Compound  Symmetry  Method  Formation energy [eV/atom]
Ru2ScSrGe2  P4mm  LAK  -0.6